At the r2SCAN+rVV10 level, a SnS-type SiGeSeTe monolayer with Si and Se on top and Ge and Te on the bottom (energy-minimized from a polar starting model) (remark: not checked against measurements; the polarization's branch is taken from another method; another form is lower than the polar one) shows an in-plane 2D polarization of 507 pC/m and an effective charge per metal atom averaged over the polar displacement of 5.1 e.
According to PBEsol, a SnS-type SnSiSeTe monolayer with Si and Se on top and Sn and Te on the bottom (energy-minimized from a polar starting model) (remark: not checked against measurements; the polarization's branch is taken from another method; another form is lower than the polar one) has an in-plane 2D polarization of 368 pC/m and an effective charge per metal atom averaged over the polar displacement of 4.9 e.
According to HSE06 on r2SCAN+rVV10 geometries, monolayer SnTe in the SnS structure (strained by +2% along zigzag and clamped along armchair, atoms relaxed from a polar structure) (remark: not checked against measurements) has an in-plane 2D polarization of 222 pC/m and an effective charge per metal atom averaged over the polar displacement of 5.9 e.